DFT-PBEsol predicts that hcp Co (space group P6_3/mmc, No. 194) has a net magnetization of 1.57 Bohr magnetons per atom. When Co (P63/mmc) is measured, the saturation moment per atom is 1.7 μB (hcp).

DFT-PBEsol gives a (100) film of Co4Pd3 (about 10 Å thick ({211} on the underlying cubic axes)) a net magnetization of 1.16 Bohr magnetons per atom.

DFT-PBE predicts that tetragonal Sr2ZrRuO6 (space group I4/m, No. 87) has a net magnetization of 0.20 Bohr magnetons per atom.

DFT (r2SCAN) gives trigonal Ag2Cr3Se5STe (space group P31m, No. 157) a net magnetization of 0.17 Bohr magnetons per atom.

DFT-PBE predicts that the (010) facet of orthorhombic TiVO4 (space group Pmn2_1, No. 31) (7.4 Å thick film) has a net magnetization of 0.16 Bohr magnetons per atom.

PBE+D3(BJ) gives monoclinic NiCrO4 (space group C2/m, No. 12) a net magnetization of 0.33 Bohr magnetons per atom.

DFT (r2SCAN) predicts that the (001) surface of CoPt (space group P2/m) (6.5 Å film) has a net magnetization of 1.19 Bohr magnetons per atom.

LDA (VWN) predicts that orthorhombic FeCo3 (space group Pmmm, No. 47) has a net magnetization of 1.76 Bohr magnetons per atom.